{"compound": "TcAlGe(001) surface", "space_group": "No. 123", "method": "r2SCAN meta-GGA", "γ_surf [J/m2]": 1.61}
{"compound": "Mg3Rh3In(11-20) surface", "space_group": "No. 166", "method": "r2SCAN meta-GGA", "γ_surf [J/m2]": 1.47}
{"compound": "zinc-blende ScN", "space_group": "F-43m", "method": "r2SCAN meta-GGA", "magnetic moment per atom [μB/atom]": 0.00}
{"compound": "ZnSi7P2", "space_group": "No. 160", "method": "HSE06 hybrid DFT", "V/N [Å³ per atom]": 19.9}
{"compound": "antimony tribromide (SbBr3)", "space_group": "No. 62", "method": "phonons at Γ and the response to a field (r²SCAN+rVV10)", "static permittivity entered in the AMSET transport calculation": 6.6, "effective polar phonon energy [meV]": 17}
{"compound": "PbSn2O6", "space_group": "P321", "system": "(01-11) surface", "method": "r2SCAN meta-GGA", "γ_surf [J/m2]": 1.27}
{"compound": "NaGa4N4H", "space_group": "No. 156", "system": "temperature: 300", "method": "Boltzmann equation in PET-MAD, on a structure that the potential relaxed and DFT didn't", "average lattice thermal conductivity at room temperature from the Boltzmann transport equation with a machine-learned potential [W/(m·K)]": 35.02, "mean phonon thermal conductivity κph at room temperature for isotopically pure material (Boltzmann transport, machine-learned force field) [W/(m·K)]": 37.70, "mean frequency-normalised phonon linewidth at room temperature from MLIP-based Boltzmann transport [%]": 0.55, "MLIP-BTE fraction of phonon thermal conductivity arising from intermode tunneling at room temperature [%]": 0.45, "relative contribution of four-phonon processes to the scattering of heat-carrying modes at room temperature, from the Boltzmann transport equation with a machine-learned potential [%]": 7.7, "phonon mean-free-path at a normalised accumulated thermal conductivity of 0.5 at room temperature (Peierls–Boltzmann equation, ML interatomic potential) [nm]": 67.8}
{"compound": "Mg3Al3N5", "space_group": "R3m", "method": "HSE06 hybrid DFT", "calculated smallest direct gap [eV]": 3.39, "crystal density [g/cm3]": 3.03, "energy relative to the most stable decomposition products [meV per atom]": 70, "experiment": "Mg3Al3N5 (hexagonal): density 3.05 g/cm³"}